Simulation summary

compound & system & functional & remark & result \\
\hline
amorphous SiO2 surface model (OH coverage = 4.1 nm⁻²) & band of the wag of CH2 bonded to C and Si (one mode per cell) at the reacting site after the step O-H* + Si(nPr)Cl3 → O-Si(nPr)Cl2* + HCl, 1.5 nm² surface cell & rev-vdW-DF2 & such values missed their lab check in r2SCAN+rVV10; one small patch, and a learned potential made the glass; the product may have lower forms & harmonic wavenumber 1190 cm-1 \\
H/Si(100)-(2×1) at 1 ML coverage (one H on each dimerized Si) & band of the O-C stretch of CH3 bonded to O (mixed with the skeletal bend at Si bonded to C, two O and Si; 3 modes per cell) at the reacting site after the step Si-H* + Si(nPr)(OMe)3 → Si-Si(nPr)(OMe)2* + MeOH, 1.2 nm² surface cell & rev-vdW-DF2 & the product may have lower forms & harmonic wavenumber (intensity-weighted mean) 1057 cm-1 \\